Computed values

rev-vdW-DF2 run on β-Si3N4(0001) with 6.0 NH2 and 6.0 NH per nm², band of the Si-N stretch of NH2 bonded to Si (one mode per cell) at the reacting site after the step N-Hf(NH2)(NMe2)2* + NH3 → N-Hf(NH2)2(NMe2)* + HNMe2 (earlier: Hf(NMe2)4 binds at N-H and loses NMe2 as HNMe2, then NH3 replaces the grafted group's NMe2 with NH2, releasing HNMe2), 1.5 nm² cell (remark: such values missed their lab check in r2SCAN+rVV10; the product may have lower forms) finished: harm. freq. = 844 1/cm
rev-vdW-DF2 run on α-cristobalite SiO2(101) with a single-silanol density of 4.9 nm⁻², band of the umbrella of CH3 bonded to Si (3 modes per cell) at the reacting site before the step O-SiMe3* + AlMe3 → O-AlMe2* + SiMe4 (earlier: SiMe3(NMe2) binds at O-H and loses NMe2 as HNMe2), cell covering 1.6 square nanometres (remark: such values missed their lab check in r2SCAN+rVV10) finished: ω_harm (intensity-weighted mean) = 1243 1/cm
DFT (PBEsol) run on bare molybdenum (110) substrate, band of the Zn-C stretch of CH2 bonded to C and Zn (one mode per cell) at the reacting site after the step ZnEt2 → ZnEt* + Et*, cell covering 1.1 square nanometres (remark: such values missed their lab check in r2SCAN+rVV10; the product may have lower forms) finished: harm. freq. = 494 1/cm
HSE06 at r²SCAN's lattice run on θ-Al2O3, (Ga_Al + H_i) complex, charge -1, C1 symmetry, local vibrational mode: the 3rd highest of 3, a bend or wag of H across its bonds to Al and Al finished: harm. freq. = 1221 1/cm
r2SCAN meta-GGA run on α-Ge, (N_Ge + O_i) complex, at the measured lattice, charge -1, C1 symmetry, local vibrational mode: the 4th highest of 4 finished: harm. freq. = 431 1/cm, ω_harm (¹⁶O→¹⁸O at defect O) = 418 1/cm
rev-vdW-DF2 run on Si(001)-2×1 without spectator adsorbates, band of the Si-H stretch of SiH bonded to Ge and two Si (one mode per cell) at the reacting site after the step SiH2* → SiH* + H* (bridging neighbouring atoms of two dimers in one row (Ge and Ge)), cell covering 2.4 square nanometres (remark: the product may have lower forms) finished: harm. freq. = 2081 1/cm
r²SCAN+rVV10 run on 4H-SiC(0001) surface with each topmost Si atom terminated by one OH group, gain peak (mostly the antisymmetric C-H stretch of CH3 bonded to N; the 2nd highest in wavenumber of 3 such) in the infrared difference spectrum (after less before, reacting groups only, field normal to the surface, 20 cm-1 line width) of the step O-H* + Hf(NMe2)4 → O-Hf(NMe2)3* + HNMe2, cell covering 1.0 square nanometres (remark: an idealized termination; the product may have lower forms) finished: harm. freq. = 2995 1/cm
rev-vdW-DF2 run on hydroxylated monoclinic HfO2(-111) with terminal and bridging OH densities of 2.3 and 2.3 nm⁻² respectively, band of the twist of CH2 bonded to C and Ga (mixed with the rock of CH3 bonded to C; the lower in wavenumber of 2 such; one mode per cell) at the reacting site after the step O-H* + GaEt3 → O-GaEt2* + C2H6, cell covering 1.3 square nanometres (remark: such values missed their lab check in r2SCAN+rVV10; the product may have lower forms) finished: harm. freq. = 1181 1/cm
r2SCAN meta-GGA run on zincblende AsGa, (As_Ga + Be_Ga) complex, charge +1, Cs symmetry, local vibrational mode: the 3rd highest of 3 finished: harm. freq. = 420 1/cm, harmonic mode frequency ω (64-site supercell, Brillouin zone sampled at one point) = 412 1/cm
r2SCAN meta-GGA run on c-In2O3, (N_O + W_In) complex, charge +2, C1 symmetry, local vibrational mode: the 6th highest of 6, mostly of atoms other than the defect's N, in a phonon gap (remark: its lab check passed, but had no case like this; may lie within the host's longitudinal optical band) finished: harm. freq. = 266 1/cm
r²SCAN+rVV10 run on adsorbate-free β-Ga2O3(010) surface, band of the Mo-O stretch of O bonded to Mo (one mode per cell) at the reacting site after the step MoO2Cl2 → MoO2Cl* + Cl*, cell covering 1.4 square nanometres (remark: such values missed their lab check in r2SCAN+rVV10; other bonds also changed, which the equation doesn't show; the product may have lower forms) finished: harm. freq. = 1039 1/cm
PBEsol at r²SCAN's lattice run on wurtzite GaN, (B_Ga + F_i) complex, charge 0, C1 but nearly Cs symmetry, local vibrational mode: the highest of 7, shared by the defect's B and F finished: harm. freq. = 1049 1/cm
rev-vdW-DF2 run on bare iridium (111) substrate, band of the symmetric Ru-C stretch of CH bonded to two C and Ru (one mode per cell) at the reacting site after the step RuCp2 → Ru(C5H5)* + C5H5*, cell covering 1.0 square nanometres (remark: such values missed their lab check in r2SCAN+rVV10; the product may have lower forms) finished: harm. freq. = 309 1/cm
r²SCAN+rVV10 run on Ru(0001), with a quarter layer of O in hcp hollows (2×2), band of the skeletal bend at N bonded to two C and two Ru (mixed with the motion of the slab's own bonds; the 3rd highest in wavenumber of 3 such; one mode per cell) at the reacting site after the step Ti(NMe2)4 → Ti(NMe2)3* + NMe2*, 1.0 nm² cell (remark: such values missed their lab check in r2SCAN+rVV10; the product may have lower forms) finished: harm. freq. = 311 1/cm, harmonic frequency of the deuterated isotopologue (D replacing H) = 281 1/cm
PBEsol at r²SCAN's lattice run on zincblende GaP, (Mg_Ga + O_P) complex, charge 0, C3v symmetry, local vibrational mode: the 2nd highest of 2, 2-fold degenerate, in a phonon gap (remark: its lab check passed, but had no case like this; the cell may be too small) finished: harmonic mode frequency ω (64-site supercell, Brillouin zone sampled at one point) = 271 1/cm
PBEsol at r²SCAN's lattice run on zincblende AlAs (space group F-43m, no. 216), (Si_Al + H_i) complex, charge 0, C3v symmetry, local vibrational mode: the highest of 2, mainly a stretch of Si-H finished: harmonic mode frequency ω (64-site supercell, Brillouin zone sampled at one point) = 1653 1/cm
RPBE run on 2H-Se2W, (P_Se + V_W) complex, 2H polytype, at the measured lattice, charge -1, Cs symmetry, local vibrational mode: the highest of 2 (remark: the ground state's spin is unsure) finished: harm. freq. = 386 1/cm
r2SCAN meta-GGA run on wurtzite OZn (space group P6_3mc, no. 186), (Ag_Zn + Li_i) complex, charge 0, Cs symmetry, local vibrational mode: the 5th highest of 6, mostly of atoms other than the defect's Li, in a phonon gap (remark: its lab check passed, but had no case like this) finished: harm. freq. = 317 1/cm, harmonic wavenumber after ¹⁶O → ¹⁸O isotopic substitution of one oxygen atom 1.83 Å from the defect's lithium = 308 1/cm
RPBE at r²SCAN's lattice run on zincblende GeSi, (P_Si + F_i) complex, an ordered alloy, charge 0, Cs symmetry, local vibrational mode: the highest of 7, mostly of atoms other than the defect's F and P finished: harmonic mode frequency ω (64-site supercell, Brillouin zone sampled at one point) = 426 1/cm
PBEsol at r²SCAN's lattice run on sphalerite TeZn, (Al_Zn + V_Zn) complex, charge -1, Cs symmetry, local vibrational mode: the 3rd highest of 3 finished: harmonic mode frequency ω (64-site supercell, Brillouin zone sampled at one point) = 278 1/cm
rev-vdW-DF2 run on bare tungsten (110) substrate, band of the bend of CH bonded to two C and W (mixed with the C-N stretch of NH bonded to C and two W; the 2nd highest in wavenumber of 7 such; 2 modes per cell) at the reacting site after the step aniline → NHPh* + H* (aniline dissociates at a bond to H), cell covering 1.1 square nanometres (remark: such values missed their lab check in r2SCAN+rVV10; the product may have lower forms) finished: ω_harm (intensity-weighted mean) = 1089 1/cm
r2SCAN meta-GGA run on ZrSiO4 (space group I41/amd), Y on Zr's site next to interstitial H, charge 0, C1 symmetry, local vibrational mode: the 4th highest of 4, a bend or wag of H across its bond to O, in a phonon gap (remark: its lab check passed, but had no case like this; the structure may be metastable in r2SCAN) finished: harm. freq. = 761 1/cm
HSE06-D3(BJ) run on adsorbate-free AlN(10-10), band of the antisymmetric Al-N stretch of N bonded to three Al and Hf (mixed with the Hf-N stretch of N bonded to three Al and Hf; the highest in wavenumber of 3 such; one mode per cell) at the reacting site after the step Hf(NMe2)4 → Hf(NMe2)3* + NMe2*, cell covering 0.9 square nanometres (remark: the product may have lower forms) finished: harm. freq. = 788 1/cm